Task: estimate the HSE06 on r²SCAN geometries result for a single Sn interstitial in silicon-rich amorphous SiN:H with 13% H content (charge state 0, averaged over cells) (remark: not checked against measurements; the glass is a bond-switching model; a lower path may be missing).
Answer: barrier to diffuse 10 Å from its lowest-energy site 4.64 eV

Q: What does PBEsol on r²SCAN geometries give for K_Al in AlMo₃ (#223) (remark: not checked against measurements)?
A: The K impurity formation energy, referenced to bulk K and bulk Al is 8.25 eV.

Q: What does r²SCAN with a full core hole give for an O atom (neighbours Ga at 1.81 Å (which has 4 O), Zn at 1.93 Å (4 O), Zn at 2.02 Å (5 O), Zn at 2.10 Å (5 O)) in amorphous gallium zinc oxide with an atomic Ga:Zn ratio of 1:2 (pristine, quenched model 3, 1 eV broadening, energies calibrated against the measured ZnO peak) (remark: such values missed their lab check; a learned potential made the glass)?
A: The O K-edge absorption onset at a cross section of 0.25 Mb is 532.14 eV, the center of mass of the O K-edge XAS spectrum between 528 and 548 eV is 539.02 eV, the location of the 1st of 4 maxima in the O K-edge absorption cross-section is 534.9 eV, the energy position of oxygen K-edge XANES peak 2 of 4 is 537.2 eV, the O K-edge photoabsorption peak location (no. 3 of 4) is 540.7 eV and the E_peak (O K-edge XAS, peak 4 of 4) is 542.3 eV.

Q: What does HSE give for H interstitial in amorphous In-Ga-O (In:Ga = 1:1) (structure 5, 180 atoms per cell, E_F = E_C, μ = ½E(H₂)) (remark: a learned potential made the glass; the activation energy is too high, to judge by measurements)?
A: The sum of the lowest formation energy and the long-range migration barrier, charge +1 is 0.23 eV.

Q: What does rev-vdW-DF2 give for the band of the symmetric C-H stretch of CH2 bonded to C and N (2 modes per cell) at the reacting site before the step O-H* + O-SiH2(NEt2)* → (O)2SiH2* + HNEt2 (earlier: SiH2(NEt2)2 binds at O-H and loses NEt2 as HNEt2) on amorphous InGaZnO₄ with a surface OH density of 6.9 nm⁻² (A_cell = 1.2 nm²) (remark: one small patch, and a learned potential made the glass)?
A: The mean length of the bonds involved in the stretch is 1.106 angstrom.

Q: What does r²SCAN give for Te_As-V_Ga in CuAu-I ordered In₀.₅Ga₀.₅As (#115) (ordered alloy, lowest-energy configuration for each charge state) (remark: not checked against measurements)?
A: The lowest of the three principal elastic dipole components, charge -1, Fermi level pinned to the VBM (positive = lattice dilation) is -4.3 eV, the elastic dipole P_mid (intermediate eigenvalue, positive for outward expansion of the crystal), charge -1, E_F = VBM is -0.2 eV and the P_max(q = -1, E_F = E_VBM), largest eigenvalue of the elastic dipole tensor (positive = expansion) is 0.2 eV.

Task: estimate the r²SCAN-D4/SMD//B3LYP-D4 result for the aqueous reaction H7FO6Si5 (SMILES F[Si]12O[SiH2]O[SiH](O[SiH2]O1)O[SiH2]O2) + H3PO4 → H10FO10PSi5 (SMILES O=P(O)(O)O[Si]1(F)O[SiH2]O[SiH](O[SiH2]O)O[SiH2]O1) (undissociated species, c = 1 mol/L, pure H2O as implicit solvent only) (remark: checked against only a few measurements).
Answer: Gibbs free energy change for the reaction at 25 °C 12.3 kJ mol⁻¹

Q: What does r²SCAN on HSE06 geometries give for Ru_Ti in tetragonal STO (#140) (charge -1, spin 1/2, about C4h symmetry) (remark: some of the distortion may be the host's own)?
A: The total spin-up minus spin-down population of the O atoms is 0.26 electrons, the total spin-up minus spin-down population of the Ru atoms is 0.78 electrons, the total spin-up minus spin-down population of the Sr atoms is 0.00 electrons and the total spin-up minus spin-down population of the Ti atoms is -0.04 electrons.

Task: estimate the HSE result for Al_Y-Ca_Y in cubic yttria (#206) (charge 0, spin 1/2, on the Y site with 6 O at a mean 2.28 Å and the Y site with 6 O at a mean 2.28 Å, about C1 symmetry, nucleus: Y with 6 O at 2.24 to 2.35 Å, 5.0 Å from the atom with the most spin) (remark: a lower, rearranged state exists; the isotropic part lacks core polarization).
Answer: smallest-magnitude principal component of A(⁸⁹Y) -0.10 MHz, yttrium-89 principal hyperfine coupling of intermediate magnitude -0.11 MHz and ⁸⁹Y HFC principal value (largest in magnitude) -1.34 MHz

Task: estimate the r²SCAN ΔSCF on r²SCAN+rVV10 geometries result for a C atom (bonded to 3 H and N) of intact adsorbed MeNH2 on bare Ir(111) (coverage 0.98 per nm²) (remark: its lab check passed, but had no case like this).
Answer: binding energy of the C 1s photoemission line (zero at the Fermi level, calibrated using one measured line) 285.58 eV

Q: What does DD-r²SCAN give for In_Hf-Ta_Hf in baddeleyite-type hafnia (most stable configuration of each charge state) (remark: not checked against measurements)?
A: The charge-state transition level (-/0) referenced to the VBM is 5.22 eV, the pressure derivative of the (0/-1) level position above the valence-band maximum is 26 meV/GPa and the d(E_C − E_T)/dp, 0/-1 level is -18 meV/GPa.

Q: What does RPBE on r²SCAN geometries give for Re_Ta substitutional defect in amorphous Ta₄₀W₃₅Si₂₅ (arithmetic mean over sites) (remark: not checked against measurements; a learned potential made the glass; only 2 sites gave a value; sites were chosen for an easy hop of the host's atom)?
A: The binding energy to a neighboring Ta vacancy (positive = attractive) is -0.22 eV, the ΔE‡ for the hop into a neighboring Ta vacancy is 1.14 eV and the difference in vacancy-mediated diffusion activation energy from Ta self-diffusion, taken as barrier difference less vacancy binding energy is 0.52 eV.

Task: estimate the r²SCAN+rVV10 result for the band of the Hf-O stretch of O bonded to C and Hf (mixed with the skeletal bend at O bonded to C and Hf; one mode per cell) at the reacting site after the step O-HfCl3* + glycol → O-HfCl2(OCH2CH2OH)* + HCl (earlier: HfCl4 binds at O-H and loses Cl as HCl) on low-cristobalite SiO₂(101) (single-silanol coverage: 4.9 nm⁻²) (A_cell = 1.6 nm²) (remark: not checked against measurements; the product may have lower forms).
Answer: surface-normal component of the infrared intensity per cell 2.9 km/mol

Task: estimate the HSE result for Cu on Zn's site next to Si on Zn's site in wurtzite ZnO (P63mc) (charge +2, spin 1/2, about C1 symmetry, nucleus: Zn with 4 O at 1.96 to 2.00 Å, 3.18 Å from the atom with the most spin).
Answer: zinc-67 nuclear quadrupole coupling constant (NQCC) 4.74 MHz, asymmetry parameter η 0.81, Voronoi spin population of the atom 0.005 electrons, net p-electron spin within the atom's projector augmented-wave sphere 0.001 electrons and d contribution to the site's PAW-sphere spin magnetisation 0.003 electrons

Task: estimate the r²SCAN result for a Zn atom (bonded to 4 O; 3.23 Å from the defect) at an O vacancy (charge +2; the missing O was bonded to 2 Ga and 1 Zn; nearest metals Ga at 2.0 Å, Ga at 2.1 Å, Zn at 2.1 Å, Ga at 2.2 Å and Ga at 3.2 Å) in amorphous gallium zinc oxide with an atomic Ga:Zn ratio of 1:1 (remark: not checked against measurements; a learned potential made the glass; includes a lasting rearrangement of the glass; without the cell's charged background, about 0.2 eV higher per unit of positive charge; with the core hole its sign may differ).
Answer: Zn 1s XPS binding energy shift (initial-state approximation) referenced to the mean of all Zn sites in the defect-free film -0.12 eV and initial-state contribution to the Zn 1s binding energy shift, referenced to the same atom with no defect present -0.15 eV

Task: estimate the r²SCAN ΔSCF result for an O atom (neighbours Zn at 2.00 Å (which has 4 O), Zn at 2.00 Å (3 O), Zn at 2.14 Å (4 O), In at 2.22 Å (6 O); 3.25 Å from the defect) at an O vacancy (charge 0; the missing O was bonded to 4 Zn; nearest metals Zn at 1.6 Å, Zn at 1.8 Å, Zn at 1.8 Å, Zn at 2.2 Å and Zn at 2.7 Å) in amorphous indium zinc oxide with an atomic In:Zn ratio of 1:5 (remark: not checked against measurements; a learned potential made the glass; it may ionize in a larger cell).
Answer: oxygen 1s core-level binding energy minus its mean value in the film without defects -0.26 eV